First-principles data

crystal & space group & system & method & remark & result \\
\hline
HfPt$_{2}$S$_{3}$Se$_{3}$ & P3m1 & V$_{\mathrm{Se}}^{×}$ (site 1 of 3), 36-atom supercell, elemental reference states & rev-vdW-DF2 & doubtful: it includes the strain energy of another functional's geometry & formation energy 1.93 eV \\
SrFe$_{2}$PAs & I4mm & V$_{\mathrm{Fe}}^{×}$, 25-atom supercell & MS-B86bl & - & electronic density of states near the Fermi level (within about 0.4 eV) 0.664 states/eV per atom \\
HfCrFeAl intermetallic & F$\bar{4}$3m & Ni$_{\mathrm{Fe}}$, site fraction 1/8 & r²SCAN+rVV10 & doubtful & net magnetic moment of the simulation cell (spin only) 26 μ_B; maximum spin magnetic moment on a single atom 3.321 μ_B \\
Pd$_{3}$Al intermetallic & Pm$\bar{3}$m & - & EAM (force field) & - & polycrystalline P-wave velocity 4.713 km/s; aggregate shear-wave velocity V$_{S}$ 2.137 km/s; θ$_{D}$ from the mean sound velocity 289.8 K \\
Hf$_{2}$SnS$_{3}$Se$_{3}$ & P3m1 & Al$_{\mathrm{Sn}}$, site fraction 1/4 & r²SCAN+rVV10 & doubtful: the moment doesn't fit the electron count, so bands are partly filled on this k-mesh & net magnetic moment of the simulation cell (spin only) 0.674 μ_B; maximum spin magnetic moment on a single atom 0.035 μ_B \\
HfTaNb$_{2}$C$_{4}$ (hafnium tantalum niobium carbide) & R3m & B$_{\mathrm{C}}$ (next to 3 Hf and 3 Nb), site fraction 1/16 & SevenNet-0 (machine-learned potential) & - & ΔE$_{sub}$ 0.47 eV \\
Y$_{3}$TiGa$_{12}$ intermetallic & P4/mmm & Ti$_{\mathrm{Y}}^{×}$ (site 1 of 2), 32-atom supercell & r²SCAN & - & mean radial shift ⟨Δr⟩ of the defect's first neighbours (negative if inward) -0.092 angstrom; max. displacement of host atoms 0.141 angstrom \\
Pd$_{2}$Ag$_{5}$ intermetallic & C2/c & - & r²SCAN & - & volume 16.5 Å³ per atom \\
Cu2HgSiSSe3 & Cm & (010) surface, 4.0 Å film & HSE06 & - & ionization potential (IP) 6.14 eV \\
m-LaVO$_{4}$ & - & Sn$_{\mathrm{V}}$, site fraction 1/4 & r²SCAN+D3(BJ)-ATM & - & net magnetic moment of the simulation cell (spin only) 1 μ_B; maximum spin magnetic moment on a single atom 0.714 μ_B \\
CaAuIn intermetallic & Pnma & - & HSE06 & - & electronic density of states near the Fermi level (within about 0.4 eV) 0.359 states/eV per atom \\
B$_{2}$CS & I$\bar{4}$2d & (110) face, slab thickness = 8.8 Å & HSE06 & - & calculated minimum direct band gap 2.204 eV \\
Sr$_{3}$BSbO$_{3}$ & P6$_{3}$/mmc & Se$_{\mathrm{Sb}}$, site fraction 1/6 & r²SCAN+D3(BJ) & - & net magnetic moment of the simulation cell (spin only) 0.912 μ_B; maximum spin magnetic moment on a single atom 0.020 μ_B \\
Zr4MoIr3 & I4/mmm & Ru substituting for Ir (site 2 of 2), 1 in 12 & HSE06 & doubtful: it includes the strain energy of another functional's geometry & ΔE$_{sub}$ 0.24 eV \\
Rh$_{4}$Co$_{5}$ intermetallic & I4/mmm & Fe$_{\mathrm{Co}}$ (next to 8 Co and 4 Rh), site fraction 1/15 & r²SCAN & - & lattice parameter a 7.802 angstrom; c lattice constant 3.712 angstrom; average nearest-neighbor distance at the 12-coordinate dopant site 2.582 angstrom; relative change in mean atomic volume 0.480 % \\
Ta$_{2}$Ru intermetallic & Cmcm & Ta$_{\mathrm{Ru}}^{×}$, 36-atom supercell & r²SCAN+SOC & - & electronic density of states near the Fermi level (within about 0.4 eV) 0.599 states/eV per atom \\